{"formula": "Si(111):Cl with a single Cl on every topmost Si atom", "case": "O atom (in O2Ru; bonded to Ru) of reacted RuO4 (split into ClO2Ru (with Cl from the slab, on Si) and 2 × O (on Si)), adsorbed at an areal density of 0.87/nm²", "xc": "r2SCAN on r2SCAN+rVV10 geometries", "remark": "other products may be lower", "O Bader charge (ground state) [e]": -0.52}
{"formula": "reaction Ir(MeCp)(chd)* → Ir(chd)* + (MeCp)* on Ir(111) precovered with 5.6 NH per nm²", "case": "1.61 nm² cell, chd: 1,3-cyclohexadiene", "xc": "harmonic transition-state theory on optB88-vdW//rev-vdW-DF2", "remark": "the same calculation in rev-vdW-DF2 missed its lab check on clean surfaces' barriers; the layer has a lower arrangement that the search missed; the search may have missed a lower arrangement of the layer; DFT didn't follow the whole path; may be too fast, as any rise to the separated fragments isn't counted", "log10(k_1/s⁻¹), forward step, T = 200 °C": -5.3, "log10(k_1/s⁻¹), forward step, T = 300 °C": -2.0, "log10(k_1/s⁻¹), forward step, T = 400 °C": 0.4, "common logarithm of the reaction probability per surface collision from the gas phase at 300 °C, layer blocking not included": -9.8}
{"formula": "WZ Zn0.67Mg0.33O(0001) between W-terminated WN(0001) plates with no voltage across them", "case": "8 cation monolayers, ordered supercell with zigzag chains of the less abundant cation, NiAs-type WN strained to match the film in-plane, single-domain", "xc": "RPBE on r2SCAN+rVV10 geometries", "remark": "the same calculation in r2SCAN+rVV10 missed its lab check; an interface reacted; carriers spilled into the film in r2SCAN+rVV10, so barriers and fields reflect a pinned band edge, not the interface; includes any change in the interface's bonding", "Δφ_Bn on switching P from pointing toward the electrode to pointing away from it [eV]": 0.17}
{"formula": "α-cristobalite SiO2(101) with 4.9 single silanols per nm², after adding 2.5 HCl per nm²", "case": "one impact of a neutral 50 eV Ar atom, incident along the normal, aimed at a point 0.1 Å from the highest Si atom, on a line that passes 1.16 Å from H 0.5 Å above the top and 0.81 Å from O 0.1 Å below the top, slab at 0 K, depths below the host's highest atom, negative above it", "xc": "r2SCAN molecular dynamics", "remark": "one trajectory, not a mean", "potential energy change ΔV at 295.2 fs along the trajectory [eV]": 17.16}
{"formula": "amorphous In-Ga-Zn oxide (In:Ga:Zn = 1:3:6)", "case": "O atom (bonded to 1 In and 3 Zn; 2.56 Å from the defect) at an O vacancy (charge +2; the missing O was bonded to 1 Ga and 3 Zn; nearest metals Zn at 2.3 Å, Zn at 2.5 Å, Zn at 2.6 Å, Ga at 2.8 Å and Zn at 3.2 Å)", "xc": "DFT-r2SCAN", "remark": "not checked against measurements; a learned potential made the glass; includes a lasting rearrangement of the glass; without the cell's charged background, about 0.2 eV higher per unit of positive charge; with the core hole its sign may differ", "initial-state O 1s core-level binding energy shift relative to the O average in the defect-free film [eV]": 0.23, "O 1s binding energy shift in the initial-state approximation, relative to the same atom without the defect [eV]": 0.45}
{"formula": "Ga in place of one Ti atom 4.2 Å below the TiN(100) surface", "xc": "BEEF-vdW on rescaled rev-vdW-DF2 geometries", "remark": "the same calculation in rev-vdW-DF2 missed its lab check on pure metals", "substitutional incorporation energy (Ga source: gaseous GaH3 minus 3/2 H2, Ti sink: crystalline Ti) [eV]": 2.95}
{"formula": "monoclinic O2Zr", "sg": "P21/c", "case": "C_i, total magnetic moment 0 μB for q = +4 and 1 μB for q = +3, metastable configuration at q = +3", "xc": "DFT-HSE06", "remark": "one charge is never the lowest (negative U); the host also self-traps holes; such values missed their lab check", "emission bandwidth at 0 K for hole capture by a center of charge +3 [eV]": 0.78}
{"formula": "vacancy-compensated N-doped Hf0.5Zr0.5O2 (monoclinic, P21/c) with 3.12% N on anion sites and 1.56% vacancies on O sites", "case": "film constrained in plane to the (111) net of the polar phase, biaxially strained by -2%, own lowest-energy orientation, alloy modeled by one Hf16Zr16O61N2 SQS", "xc": "DFT (LDA)", "remark": "not checked against measurements; the monoclinic phase is strongly distorted", "mean strain-clamped static permittivity, electronic plus ionic": 21.7, "clamped out-of-plane static permittivity, long axis ≈55° and twofold axis ≈55° from the film normal, normal within its acute angle": 20.9, "mean optical dielectric constant": 5.24, "smallest principal value of ε_r^S (static)": 17.2, "second-largest principal static permittivity at constant strain": 21.3, "greatest principal value of the static relative permittivity tensor at zero strain change": 26.7}
{"formula": "α-Al2O3(0001) after hydroxylation, with 5.1 OH/nm² in terminal and 5.1 OH/nm² in bridging positions", "case": "C atom (in C3H9Si; bonded to 3 H and Si; one of 3 alike) of the adsorbed product of the step O-H* + SiMe3(NMe2) → O-SiMe3* + HNMe2, adsorbed at an areal density of 0.73/nm²", "xc": "HSE06 ΔSCF on r2SCAN+rVV10 geometries", "remark": "not checked against measurements; the product may have lower forms", "C 1s core-level shift relative to C bonded to 3 H and one Si in gas-phase SiMe3(NMe2) [eV]": -0.38}
{"formula": "hydroxyl-terminated monoclinic HfO2(-111) with 2.3 terminal and 2.3 bridged OH per nm²", "case": "band of the Hf-O stretch of OH bonded to two Hf (mixed with the bend of OH bonded to two Hf; the higher in wavenumber of 2 such; one mode per cell) at the reacting site after the step O-H* + HfCl4 → O-HfCl3* + HCl, A_cell = 1.3 nm²", "xc": "DFT-PBEsol", "remark": "such values missed their lab check in r2SCAN+rVV10; the product may have lower forms; less sure, as it couples to atoms that were held", "vibrational frequency in the harmonic approximation [cm⁻¹]": 597}
{"formula": "free sheet of graphene", "case": "one impact of a neutral 25 eV F atom, incident along the normal, on a line that passes 1.10 Å from C at the top and 1.11 Å from C at the top, slab at 0 K, depths below the host's highest atom, negative above it", "xc": "r2SCAN molecular dynamics", "remark": "one trajectory, not a mean", "shortest projectile–atom distance in the 35.2 fs snapshot [Å]": 1.71, "shortest projectile–atom distance in the 46.2 fs snapshot [Å]": 1.61, "shortest projectile–atom distance in the 68.6 fs snapshot [Å]": 1.45, "shortest projectile–atom distance in the 77.2 fs snapshot [Å]": 1.74, "shortest projectile–atom distance in the 85.9 fs snapshot [Å]": 1.99, "shortest projectile–atom distance in the 104.3 fs snapshot [Å]": 3.20}
{"formula": "B1 MgO", "case": "Sb_Mg, charge state -1, free-carrier scattering neglected, defect concentration 1 × 10²⁰ cm⁻³", "xc": "r2SCAN + T-matrix and Boltzmann transport", "remark": "this method missed its lab check on dopants that give free carriers; may not be converged in the phonon mesh", "lattice thermal conductivity at 300 K with defect scattering from the mass difference only [W/m·K]": 43.5}
{"formula": "Fe on Si's site near the interface of pseudomorphic Si0.75Ge0.25 on Si(001)", "case": "2.1 Å into the Si0.75Ge0.25 from interface 1, at a site bonded to 4 Si", "xc": "TASK", "remark": "one site in one model", "0/-1 trap level above the Si0.75Ge0.25 valence band edge [eV]": 0.07}
{"formula": "a C dangling bond (backed by three Si) with Sb in place of the C near the interface of SiO2 on the polar faces of 4H-SiC", "case": "1.0 Å into the 4H-SiC from interface 2, the C face, (000-1), of 4H-SiC against SiO2", "xc": "DFT-HSE06", "remark": "one site in one model; its depth differs with its charge; this method missed its lab check", "position of the +1/0 charge transition level relative to the valence-band maximum of 4H-SiC [eV]": 0.53}
{"formula": "InP", "sg": "F-43m", "case": "ordered substitutional alloy with Mn occupying 1/8 of the In sites, cell formula In7MnP8, SG F-43m, charge 0, tensile axis [111], other σ_ij = 0", "xc": "DFT-r2SCAN", "transverse strain along [1-10] at 1% tensile strain [%]": -0.3, "transverse strain along [1-10] at 2.5% tensile strain [%]": -0.6, "transverse strain along [1-10] at 5% tensile strain [%]": -1.2, "transverse strain along [1-10] at 7.5% tensile strain [%]": -1.8, "transverse strain along [1-10] at 10% tensile strain [%]": -2.2, "transverse strain along [1-10] at 12.5% tensile strain [%]": -2.5}
{"formula": "the reaction Ni(CH3C(O)CHC(CH2)O)(acac)* → Ni(acac)* + CH3C(O)CHC(CH2)O* on Ni/Si-terminated NiSi(010) (axes b < a < c)", "case": "acac: acetylacetonate", "xc": "r2SCAN+rVV10//rev-vdW-DF2", "remark": "the same calculation in rev-vdW-DF2 missed its lab check; the surface itself rearranges; a lower path, on which other bonds change too, may exist", "reaction barrier measured from the adsorbed reactant [eV]": 0.28}
{"formula": "low-density non-crystalline InGaZnO4 (mass density 5.24 g/cm³)", "case": "Zn atom (neighbours O at 1.93, 1.94 and 1.98 Å; H at 1.71 Å; nearest metal Zn at 2.87 Å; 1.71 Å from the defect) at an O vacancy holding one H (charge 0; as H on metal; the missing O was bonded to 2 Ga and 1 Zn; nearest metals Zn at 1.6 Å, Ga at 1.9 Å, Ga at 2.7 Å, Zn at 2.8 Å and Zn at 3.6 Å)", "xc": "HSE06 on r2SCAN geometries", "remark": "not checked against measurements; a learned potential made the glass; the isotropic part lacks core polarization; this form is never the stable one in HSE06", "contact hyperfine coupling to the Zn-67 nucleus [MHz]": 23.8, "smallest-magnitude principal value of the ⁶⁷Zn hyperfine tensor [MHz]": 21.7, "intermediate-magnitude principal value of the ⁶⁷Zn hyperfine tensor [MHz]": 22.2, "largest-magnitude ⁶⁷Zn A-tensor principal component [MHz]": 27.4}
{"formula": "cubic dysprosium sesquioxide", "case": "substitutional nickel on the dysprosium site, Wyckoff 8a site, 6-fold coordinated by O, mean neighbour distance 2.28 Å", "xc": "r2SCAN with HSE06 band edges", "remark": "a charge may not be stable; this method missed its lab check on levels", "zero-phonon transition energy for electron capture by the q = 0 defect [eV]": 3.59, "relaxation energy E_rel (electron capture, initial charge 0) [eV]": 1.15, "avg. phonon energy (e⁻ capture at q = 0) [meV]": 57, "lower bound on the HR factor for electron capture at charge 0": 20.1, "classical energy barrier to non-radiative electron capture by the defect in charge state 0 [eV]": 1.28, "spectral width of the emission at T = 300 K (e⁻ capture, initial q = 0) [eV]": 0.68}
{"formula": "β-Si3N4(0001) with 6.0 NH2 and 6.0 NH per nm²", "case": "etch step (*N)2(*NH)Si(CH3) + HCl(g) → (*N)2(*NH)SiCl + CH4(g) (HCl replacing CH3), 1.50 nm² cell", "xc": "r2SCAN+rVV10", "energy of the highest occupied state of the initial slab, referenced to vacuum [eV]": -4.31, "vacuum-referenced lowest unoccupied eigenvalue of the slab prior to the step [eV]": -0.57, "slab HOMO energy vs. vacuum after reaction, with any gas-phase product removed [eV]": -4.51, "E_LUMO − E_vac of the slab (after the step, any gaseous product desorbed) [eV]": -0.60}
{"formula": "single adatom of Al at a step of type A (square microfacet) on Au(111)", "xc": "DFT-PBEsol", "remark": "the same calculation in r2SCAN+rVV10 missed its lab check on metal adatoms; the adatom is metastable, as it's lower once it enters or rearranges the surface", "E_ads at the step foot (vs. free atom, negative = bound) [eV]": -4.684}
{"formula": "HCOOH* → HCOO* + H* on acac-precovered Mo(110) (2.3 acac/nm²)", "case": "1.75 nm² cell, acac: acetylacetonate", "xc": "harmonic transition-state theory on RPBE//rev-vdW-DF2", "remark": "the layer has a lower arrangement that the search missed", "log10 k_b (s⁻¹ per site, unit coverages) at 300 °C": 1.1}
{"formula": "the gas-phase dissociative ionization e⁻ + CoCp(CO)(thf) → CoCp(thf) + CO⁺ + 2 e⁻", "case": "thf: tetrahydrofuran", "xc": "PBE0-D3(BJ)//ωB97X-D3(BJ)", "remark": "not checked against measurements; the double hybrid and the other functionals disagree; a ground state's spin is unsure", "0 K thermochemical threshold energy [eV]": 15.47}
{"formula": "HfO4Zr", "sg": "Pc", "case": "(H_i–Sc_Hf) defect complex, polar orthorhombic phase, Hf and Zr in alternate (001) planes, charge -1, spin 1/2, about C1 symmetry, nucleus: Zr with 7 O at 2.06 to 2.30 Å, with the most spin", "xc": "DFT-HSE06", "remark": "hardly checked against measurements for such a metal; this charge is never the stable one; much of the isotropic part may be the PAW potential's error; the isotropic part is numerically unsure by about 3 MHz; the orbital term is left out, and may be large; the isotropic part lacks core polarization", "isotropic ⁹¹Zr HFCC [MHz]": 44.7}
{"formula": "the reaction SiCl2F* → SiCl2* + F* on Si-terminated HfSi(210) (axes b < c < a)", "xc": "r2SCAN+rVV10//rev-vdW-DF2", "remark": "the same calculation in rev-vdW-DF2 missed its lab check", "reaction barrier measured from the adsorbed reactant [eV]": 0.66}
{"formula": "w-AlN with 6.25% O on the anion sublattice and 2.08% compensating vacancies on the cation sublattice", "case": "(0001) film at -2% biaxial strain, Al47N45O3 cell, uniform polarization reversal through the layered hexagonal structure", "xc": "DFT-PBEsol", "c-axis spontaneous polarization, half the polarization change on switching [μC/cm²]": 139.5}
{"formula": "Ga2O3 in the amorphous state", "case": "Ga atom (with a share of the trapped electrons; neighbours O at 1.89, 1.89 and 2.01 Å; nearest metal Ga at 2.53 Å; 1.37 Å from the defect) at an O vacancy (charge 0; the missing O was bonded to 3 Ga; nearest metals Ga at 1.4 Å, Ga at 1.5 Å, Ga at 2.3 Å, Ga at 3.3 Å and Ga at 3.3 Å)", "xc": "LAK ΔSCF on r2SCAN geometries", "remark": "not checked against measurements; a learned potential made the glass", "Ga 2p XPS binding energy shift vs. the mean over Ga atoms in the defect-free film [eV]": -0.16}
{"formula": "amorphous In-Ga mixed oxide with a molar In-to-Ga ratio of 2:1", "case": "In atom (bonded to 6 O at 2.12 to 2.33 Å), melt-quench model no. 4, without defects", "xc": "HSE06 on r2SCAN geometries", "remark": "such values missed their lab check, which had only other elements; a learned potential made the glass", "C_Q(¹¹⁵In) [MHz]": -139}
{"formula": "4H-CSi", "case": "(N_i–Ti_Si) defect complex, 4H polytype, charge 0, Cs symmetry, local vibrational mode: the highest of 2, mainly a stretch of C-N", "xc": "RPBE at r2SCAN's lattice", "vibrational frequency in the harmonic approximation [cm⁻¹]": 1385}
{"formula": "wurtzite GaN", "sg": "P63mc", "case": "(Zn_Ga–Mn_Ga) defect complex, +1 charge state, spin-1, near-Cs symmetry", "xc": "r2SCAN on HSE06 geometries", "sum of Ga atomic spin populations [electrons]": 0.11, "sum of Mn atomic spin populations [electrons]": 1.96, "sum of N atomic spin populations [electrons]": -0.08, "sum of Zn atomic spin populations [electrons]": 0.01}
{"formula": "gaseous NiCl2(tmeda)", "case": "name: dichloro(tetramethylethylenediamine)nickel", "xc": "G0W0@ωB97X-D3(BJ)//ωB97X-D3(BJ)", "remark": "not checked against measurements", "E_B of occupied level 31 (numbered from the HOMO, degenerate levels grouped) [eV]": 15.2, "E_B of occupied level 32 (numbered from the HOMO, degenerate levels grouped) [eV]": 16.0, "E_B of occupied level 33 (numbered from the HOMO, degenerate levels grouped) [eV]": 16.4, "E_B of occupied level 34 (numbered from the HOMO, degenerate levels grouped) [eV]": 16.6, "E_B of occupied level 35 (numbered from the HOMO, degenerate levels grouped) [eV]": 16.7, "E_B of occupied level 36 (numbered from the HOMO, degenerate levels grouped) [eV]": 17.1}
{"formula": "wurtzite OZn", "sg": "P63mc", "case": "P_O, charge -1, C3v symmetry, atom: the defect's P, with 4 Zn as neighbours", "xc": "DFT-r2SCAN", "largest eigenvalue of the on-site force-constant matrix (all other atoms held fixed) [eV/Å²]": 16.4, "second-largest eigenvalue of the single-atom Hessian (all other atoms frozen) [eV/Å²]": 16.2, "on-site force constant along the softest direction (all other atoms fixed) [eV/Å²]": 15.5}
{"formula": "clean (110) facet of GaAs", "case": "etch step *AsH + HF(g) → F (on 1 Ga) + *AsH-H (HF splitting its H-F bond; once the site has reacted with 1 HF), 1.35 nm² slab model", "xc": "HSE06-D3(BJ)//r2SCAN+rVV10", "remark": "its k-points omit Γ, so the gap may be too wide", "calculated HOMO–LUMO gap of the thin slab before the step, including surface states [eV]": 2.06, "energy of the highest occupied state of the initial slab, referenced to vacuum [eV]": -5.92, "vacuum-referenced lowest unoccupied eigenvalue of the slab prior to the step [eV]": -3.86, "calculated transition-state bandgap of the thin slab with surface states [eV]": 2.08, "calculated band gap of the thin slab with adsorbed products, including surface states [eV]": 2.08}